Simulation summary

| compound | symmetry | system | theory | remark | result | measured |
|---|---|---|---|---|---|---|
| In2Te2S | R3m | - | PBE+D3(BJ) | doubtful | lattice constant c 28.37 Å | - |
| Sr2NbTiO6 | P4/mmm | +1.5% biaxial strain in the (100) plane | DFT-LDA | - | lattice constant c 7.969 Å; density 5.511 g/cm³; mean distance to the nearest neighbour 2.115 Å; shortest distance from O to its first shell of neighbours 1.952 Å; longest distance from O to its first shell of neighbours 2.005 Å; strain normal to the (100) plane -0.719 % | - |
| AsI3 | R-3 | +2% uniaxial strain along [1-100] | r²SCAN+D3(BJ) | - | lattice constant c 20.65 Å; density 4.826 g/cm³; mean distance to the nearest neighbour 2.661 Å; shortest distance from As to its first shell of neighbours 2.659 Å; longest distance from As to its first shell of neighbours 3.255 Å; mean transverse strain -0.182 % | unstrained AsI3 (D0_5, trigonal, R-3): a = 7.209, c = 21.449 Å; unstrained AsI3 (hexagonal, R-3): density 4.73 g/cm³ (298 K) |
| LaBiAl2O6 | R32 | at 7.5 GPa | DFT (PBEsol) | doubtful | lattice constant c 12.84 Å | - |